## rhombohedral Ta2BSe2 (R-3m)
r2SCAN+rVV10 results
largest plasma energy ħω_p along any direction: 4.75 eV
average in-plane plasma frequency: 4.75 eV